According to the Bethe-Salpeter equation (on r2SCAN's bands), KBeP3O9 (P212121) has a binding energy of the lowest singlet exciton by the Bethe-Salpeter equation of 1.349 eV, a height of the lowest singlet exciton above the lowest triplet of 206.4 meV, a best-polarised oscillator strength of the first bright exciton of 0.6 per nm³, a total oscillator strength of the first bright exciton of 0.19 per nm³, a separation of the lowest singlet from the first that isn't dark of 0.000 meV and a height of the first bright exciton above the lowest singlet of 188 meV.

According to DFT (r2SCAN), Ni15Zn4As (P4/mmm) has a shear modulus of 81 GPa and a Young's modulus of 214 GPa.

At the hybrid DFT (HSE06) level, Al4Ti3O12 (C2/m) shows a calculated least direct gap of 4.21 eV, a density of 3.78 g/cm³ and an energy above competing phases of 22 meV/atom.

At the DFT (r2SCAN) level, the Mg₂ErSeS₂ (10-11) surface (No. 164) shows a surface energy of 0.61 J/m2.

At the r2SCAN+D4 level, tungsten(IV) oxide (No. 194) (temperature: 300) shows a lattice thermal conductivity in its best direction at 300 K by the Boltzmann equation in r2SCAN of 263.14 W/(m K), a mean lattice thermal conductivity with one isotope of each element at 300 K by the Boltzmann equation in r2SCAN of 188.04 W/(m K), a share of the heat-carrying phonons' scattering that is by four-phonon collisions at 300 K by the Boltzmann equation in r2SCAN of 1.4 %, a free path beyond which half of the heat is carried at 300 K by the Boltzmann equation in r2SCAN of 238.3 nm, a lattice thermal conductivity along a at 300 K by the Boltzmann equation in r2SCAN of 263.14 W/(m K) and a lattice thermal conductivity along b at 300 K by the Boltzmann equation in r2SCAN of 263.14 W/(m K).

At the DFT (r2SCAN) level, V2ReMn (P4/mmm) shows a formation energy of -0.31 eV/atom.

At the DFT (r2SCAN) level, NbTa₄Ti₃Gd₄Ca₃NaO₂₈ (No. 1) shows a largest atomic moment of 6.86 μB, a magnetisation of 0.00 T and a lead of parallel spins over the best other order of -1 meV per magnetic atom.

At the DFT (r2SCAN) level, GdSiBO₅ (No. 144) (remark: the magnetic order is undecided) shows a largest atomic moment of 6.88 μB, a magnetisation of 0.95 T and a lead of parallel spins over the best other order of 0.0 meV per magnetic atom.

According to hybrid DFT (HSE06), gadolinium zirconate pyrochlore has a calculated least direct gap of 4.71 eV.

According to DFT (r2SCAN), strontium metaborate (No. 14) has a calculated band gap of 6.97 eV.

According to DFT (r2SCAN), GaNi₃O₇ (No. 2) has a density of 5.35 g/cm³ and a cohesive energy of 4.50 eV/atom.

At the DFT (r2SCAN) level, the RuSc₆N₄ (001) surface (No. 139) shows a surface energy of 1.13 J/m2.

At the r2SCAN, quasi-harmonic to first order level, phosphoryl nitride (No. 88) shows a mean linear thermal expansion at 300 K by r2SCAN of 5.2 10⁻⁶/K, a mean linear thermal expansion from 300 to 1000 K by r2SCAN of 7.9 10⁻⁶/K, a mean Grüneisen parameter at 300 K by r2SCAN of 0.18 and a thermal pressure coefficient at 300 K by r2SCAN of 0.26 MPa/K.

At the r2SCAN+rVV10 level, the Sn₂Sb (0001) surface (No. 166) shows an ionization energy of 5.00 eV.

According to DFT (r2SCAN), AlTa3O6 (P6322) has a shear modulus of 141 GPa and a Young's modulus of 341 GPa.

According to r2SCAN+U, GdTiO3 (Pnma) has a shear modulus of 76 GPa and a Young's modulus of 200 GPa.